First-principles data

## glassy InGaZnO4, In atom (bonded to 5 O; 3.93 Å from the defect) at interstitial H (charge +1; as a hydroxyl; nearest metals Ga at 2.5 Å, Zn at 2.5 Å, Zn at 2.7 Å, Ga at 2.8 Å and Ga at 3.0 Å)
r2SCAN results
remark: such values missed their lab check, which had only other elements; a learned potential made the glass; includes a lasting rearrangement of the glass
¹¹⁵In NMR quadrupolar coupling parameter C_Q: -194 MHz
asymmetry parameter η of the electric field gradient tensor: 0.67

## scandium trialuminide (Al3Sc) [Pm-3m], O_{i} migration
r²SCAN+rVV10 + harmonic transition-state theory on rescaled r²SCAN geometries and vibrations results
remark: not checked against measurements
log₁₀[D(100 °C)/(m² s⁻¹)]: -13.6
log₁₀[D(400 °C)/(m² s⁻¹)]: -10.3
log₁₀[D(800 °C)/(m² s⁻¹)]: -8.9
Arrhenius activation energy E_a of diffusion at 400 °C: 0.53 eV
base-10 logarithm of the Arrhenius prefactor for diffusion in m²/s at 400 °C: -6.3

## S/Cu(111) with 6.1 S atoms nm⁻² adsorbed on the originally clean surface, reaction S(g) → S(surface), A = 0.66 nm² per surface cell
r²SCAN+rVV10 results
remark: this method missed its lab check
cumulative average reaction energy up to this coverage, starting from zero: -4.62 eV

## Sc(cyclo[CCHCHCHCH]) adsorbed on Sc/Si-terminated ScSi(010) (axes c < a < b)
rev-vdW-DF2 results
remark: the program warned about an electronic state
shortest adsorbate-to-substrate Sc–Si bond distance: 2.66 Å
shortest bond from adsorbate Sc to surface Sc: 3.22 Å
shortest adsorbate-to-substrate C–Sc bond distance: 2.33 Å
maximum Sc–C bond distance in the adsorbate: 2.49 Å
longest C-C bond length in the adsorbate: 1.44 Å

## Cu-for-Ni substitution at the Σ7 (321)[-111] STGB of CsCl-type NiAl, solute swapped for a Ni atom 0.5 Å from the plane of the boundary, one per 0.92 nm² of boundary area
r2SCAN results
remark: not checked against measurements
solute binding energy relative to a substitutional site in bulk NiAl, negative if bound: -0.08 eV

## a-Al2O3 (7.2 OH/nm²), reaction [C2H3O2]* + Ru(EtCp)2 → EtCp* + [C2H3O2]Ru(EtCp)* (Ru(EtCp)2 = bis(ethylcyclopentadienyl)ruthenium) at a full inhibitor layer of acetic acid (bound by AcOH + OH* → C2H3O2* + H2O; 5.4 per nm²), slab cell with a surface area of 1.11 nm²
rev-vdW-DF2//r²SCAN+rVV10 results
remark: not checked against measurements; crowded by its periodic images; from a constrained structure, not a true saddle; one patch of a glass that a learned potential made; the reference layer relaxed to a lower form; the slab has a lower form
activation energy from the adsorbed state: 5.21 eV

## polar orthorhombic (Pca21) HfO2 with Gd on 6.25% of the cation sites, Sc on 6.25% of the cation sites and compensating vacancies on 3.12% of the O sites, stress-free, one quasi-random Hf28Gd2Sc2O62 cell, lowest unconstrained path found for polarization reversal in 32 formula units
HSE06 on r²SCAN+rVV10 geometries results
remark: not checked against measurements
activation barrier for ferroelectric switching: 36.2 meV per formula unit

## CH3O adsorbed on Ru(10-15)
r²SCAN+rVV10//rev-vdW-DF2 results
remark: the same calculation in rev-vdW-DF2 missed its lab check
E_f [CH4(g)/H2O(g)/H2(g) reference]: -0.05 eV

## a-SiO2 with 4.1 OH/nm², etch step (*O)2SiF2 + HCl(g) → (*O)SiClF2 + *OH (HCl breaking the Si-O back bond; once the site has reacted with 1 HF), starting geometry around one Si atom: Si-F bonds of 1.57 and 1.57 Å, Si-O bonds of 1.61 and 1.61 Å, in a cell of 1.45 nm²
transition-state theory on ωB97M-V//r²SCAN+rVV10 results
remark: r2SCAN+rVV10 missed its lab check on barriers; one patch of a glass that a learned potential made; one site of one small amorphous model; the surface is metastable, as it has a lower form
log10 of the rate per empty site in s⁻¹ for gas-phase reactant at 1 Torr crossing the barrier at 25 °C: -16.3
log10 of the rate per empty site in s⁻¹ for gas-phase reactant at 1 Torr crossing the barrier at 250 °C: -8.6
log10 of the rate per empty site in s⁻¹ for gas-phase reactant at 1 Torr crossing the barrier at 600 °C: -4.4
log10 k (k in s⁻¹) at 25 °C, starting from the adsorbed state: -12.5
log10 k (k in s⁻¹) at 250 °C, starting from the adsorbed state: -2.1
log10 k (k in s⁻¹) at 600 °C, starting from the adsorbed state: 3.4

## paratellurite (tellurium(IV) oxide), point defect N_{i}
r2SCAN results
remark: this charge state isn't settled
nearest-neighbour N–O distance, charge state +3: 1.25 Å
nearest-neighbour N–O distance, charge state 0: 1.28 Å
nearest-neighbour N–Te distance, charge state -3: 1.97 Å

## Si0.5Ge0.5(100)-(2×1) slab with every dimer atom bonded to a single Cl, etch step (*Ge)(*Si)SiCl2 + HCl(g) → (*Ge)SiCl3 + *SiH (HCl breaking the Si-Si back bond; once the site has reacted with 1 Cl2), A = 1.22 nm² per surface cell
transition-state theory on HSE06-D3(BJ)//r²SCAN+rVV10 results
remark: r2SCAN+rVV10 missed its lab check on barriers; includes the strain of a crowded layer; one random arrangement of the alloy
log10 of the rate per empty site in s⁻¹ for gas-phase reactant at 1 Torr crossing the barrier at 25 °C: -22.2
log10 of the rate per empty site in s⁻¹ for gas-phase reactant at 1 Torr crossing the barrier at 250 °C: -11.6
log10 of the rate per empty site in s⁻¹ for gas-phase reactant at 1 Torr crossing the barrier at 600 °C: -5.9
log10 k (k in s⁻¹) at 25 °C, starting from the adsorbed state: -15.9
log10 k (k in s⁻¹) at 250 °C, starting from the adsorbed state: -4.3

## Ga0.75Sc0.25N:O in the held-flat layered hexagonal structure, O on 12.5% of anion sites, compensating cation vacancies on 4.17% of cation sites, zero pressure, one Ga34Sc12N42O6 SQS
HSE06 on r²SCAN+rVV10 geometries results
remark: not checked against measurements
E − E_wz: 248.3 meV per formula unit

## CoCp(CO)2 adsorbed on hydroxylated monoclinic HfO2(-111), with 2.3 terminal OH, 2.3 bridging OH and 2.3 H2O per nm², coverage 0.76 per nm², intact
HSE06-D3//r²SCAN+rVV10 results
remark: not checked against measurements
E_slab+ads − E_slab − E_ads,free: -0.83 eV

## AlN:Ca,Ge (12.5 and 12.5 cat%, respectively), layered hexagonal structure with the layers fixed flat, zero pressure, one Al36Ca6Ge6N48 SQS
LDA results
remark: not checked against measurements
E − E_wz: 223.5 meV per formula unit

## gas-phase ion-pair formation e⁻ + BH2(OEt) → BH(OEt)⁺ + H⁻ + e⁻
ωB97M-V//ωB97X-D3(BJ) results
remark: not checked against measurements
thermochemical onset at 0 K: 9.73 eV

## Si–Si oxidation by HO2⁻(aq) in silicon modeled as the Si(OH)3-SiH2OH cluster, 3 additional explicit water molecules, 1 M etchant, stepwise oxidation
r²SCAN-D4/SMD//B3LYP-D4 results
remark: this method missed its lab check; no saddle was found, so a constrained structure stands in for it
ΔG_TS1 relative to the sum of the isolated reactants (Si–O bond making, T = 25 °C): 3.5 kJ/mol